DFT results

MVS gives hexagonal InSc4N3 (P63/mmc, #194) a DOS near E_F (about ±0.4 eV) of 0.236 states/eV per atom.